We ran DFT (PBEsol) on GaAl₆SiAs₈ (space group Pmm2) (two solute atoms far from each other) and found that its shortest Si–Si distance is 5.615 Å.
When B₁₁SiAs₂ (space group P1) (two solute atoms far from each other) is calculated with DFT (r2SCAN), the shortest Si–Si distance is 3.682 Å.